gas-phase dissociative ionization e⁻ + Ru(dmbd)(CO)2 → Ru(CO)2 + dmbd⁺ + 2 e⁻, dmbd: 2,3-dimethylbutadiene | ωB97M-V//ωB97X-D3(BJ) (remark: not checked against measurements) | thermochemical threshold energy at 0 K 11.13 eV
dissociation of an isolated SiClI2 molecule into SiI2 and Cl⁻ upon capture of a free electron | CCSD(T)//ωB97X-D3(BJ) (remark: not checked against measurements) | thermochemical threshold energy at 0 K -0.64 eV
gas-phase dissociative ionization e⁻ + SnCl2(NHMe2) → SnCl(NHMe2) + Cl⁺ + 2 e⁻ | r2SCAN-D4//ωB97X-D3(BJ) (remark: not checked against measurements) | thermochemical threshold energy at 0 K 17.22 eV
gas-phase dissociative ionization e⁻ + Zr(CH2Ph)Cl3 → ZrCl3⁺ + CH2Ph + 2 e⁻ | r2SCAN-D4//ωB97X-D3(BJ) (remark: not checked against measurements) | thermochemical threshold energy at 0 K 10.31 eV
gas-phase dissociative electron attachment e⁻ + ZnEt(OMe) → Zn(OMe) + C2H5⁻ | B2GP-PLYP-D3(BJ)//ωB97X-D3(BJ) (remark: not checked against measurements) | thermochemical threshold energy at 0 K 3.23 eV
the gas-phase dissociative ionization e⁻ + RuCpEt(CO)2 → RuCpEt(CO)⁺ + CO + 2 e⁻ | B2GP-PLYP-D3(BJ)//ωB97X-D3(BJ) (remark: not checked against measurements) | thermochemical threshold energy at 0 K 8.85 eV
gas-phase dissociative ionization e⁻ + ZnMeEt → ZnEt⁺ + CH3 + 2 e⁻ | B2GP-PLYP-D3(BJ)//ωB97X-D3(BJ) (remark: not checked against measurements) | thermochemical threshold energy at 0 K 9.94 eV
dissociative electron attachment to gas-phase Ga(OAc)2 forming OAc⁻ and Ga(OAc) | PBE0-D3(BJ)//ωB97X-D3(BJ) (remark: not checked against measurements) | thermochemical threshold energy at 0 K -0.81 eV
gas-phase electron-impact dissociative ionization Sc(NH2) + e⁻ → NH2⁺ + Sc + 2e⁻ | CCSD(T)//ωB97X-D3(BJ) (remark: not checked against measurements; spin-contaminated) | thermochemical threshold energy at 0 K 14.92 eV
gas-phase dissociative electron attachment e⁻ + W(tBu)Cl5 → WCl5 + tBu⁻ | B2GP-PLYP-D3(BJ)//ωB97X-D3(BJ) (remark: not checked against measurements) | thermochemical threshold energy at 0 K 1.02 eV
gas-phase electron-impact dissociative ionization e + SiCl3(NCO) → SiCl2(NCO)⁺ + Cl + 2e | PBE0-D3(BJ)//ωB97X-D3(BJ) (remark: not checked against measurements) | thermochemical threshold energy at 0 K 12.36 eV
gas-phase electron-impact dissociative ionization e + GaClBr2 → GaClBr⁺ + Br + 2e | CCSD(T)//ωB97X-D3(BJ) (remark: not checked against measurements) | thermochemical threshold energy at 0 K 11.49 eV
electron-attachment-induced fragmentation of vapor-phase CH2FBr into CHFBr⁻ and neutral H | B2GP-PLYP-D3(BJ)//ωB97X-D3(BJ) (remark: not checked against measurements) | thermochemical threshold energy at 0 K 2.86 eV
the gas-phase dissociative ionization e⁻ + InHF → InF + H⁺ + 2 e⁻ | B2GP-PLYP-D3(BJ)//ωB97X-D3(BJ) (remark: not checked against measurements) | thermochemical threshold energy at 0 K 14.14 eV
the gas-phase ion-pair formation e⁻ + Zr(MeCp)2 → Zr(MeCp)⁺ + MeCp⁻ + e⁻ | B2GP-PLYP-D3(BJ)//ωB97X-D3(BJ) (remark: not checked against measurements) | thermochemical threshold energy at 0 K 8.63 eV
gas-phase dissociative electron attachment e⁻ + Zr(iPr)Cl3 → Zr(iPr)Cl2⁻ (rearranged) + Cl | ωB97M-V//ωB97X-D3(BJ) (remark: not checked against measurements; a ground state's spin is unsure; spin-contaminated) | thermochemical threshold energy at 0 K 4.13 eV
gas-phase dissociative ionization e⁻ + GeH3Me → GeH3 + CH3⁺ + 2 e⁻ | CCSD(T)//ωB97X-D3(BJ) (remark: not checked against measurements) | thermochemical threshold energy at 0 K 13.13 eV
gas-phase dissociative ionization e⁻ + Ge(allyl)Cl3 → Ge(allyl)Cl2⁺ + Cl + 2 e⁻ | B2GP-PLYP-D3(BJ)//ωB97X-D3(BJ) (remark: not checked against measurements) | thermochemical threshold energy at 0 K 11.43 eV
the gas-phase dissociative ionization e⁻ + TeH(SiMe3) → TeH + SiMe3⁺ + 2 e⁻ | CCSD(T)//ωB97X-D3(BJ) (remark: not checked against measurements) | thermochemical threshold energy at 0 K 9.14 eV
gas-phase electron-impact dissociative ionization e + MoSCl2 → MoSCl⁺ + Cl + 2e | CCSD(T)//ωB97X-D3(BJ) (remark: not checked against measurements; some of this molecule's thresholds have a large triples correction; spin-contaminated) | thermochemical threshold energy at 0 K 12.36 eV
the gas-phase dissociative ionization e⁻ + BCl2(OH2) → BCl2⁺ + H2O + 2 e⁻ | r2SCAN-D4//ωB97X-D3(BJ) (remark: not checked against measurements) | thermochemical threshold energy at 0 K 7.84 eV
the gas-phase ion-pair formation e⁻ + GeHFCl2 → GeHFCl⁺ + Cl⁻ + e⁻ | CCSD(T)//ωB97X-D3(BJ) (remark: not checked against measurements) | thermochemical threshold energy at 0 K 9.04 eV
gas-phase dissociative ionization e⁻ + SnMe(OH)2 → SnMe(OH) + OH⁺ + 2 e⁻ | r2SCAN-D4//ωB97X-D3(BJ) (remark: not checked against measurements) | thermochemical threshold energy at 0 K 15.51 eV
gas-phase dissociative ionization e⁻ + Si(CH2SiMe3)(OMe)3 → Si(OMe)3 + CH2SiMe3⁺ (rearranged) + 2 e⁻ | r2SCAN-D4//ωB97X-D3(BJ) (remark: not checked against measurements) | thermochemical threshold energy at 0 K 10.43 eV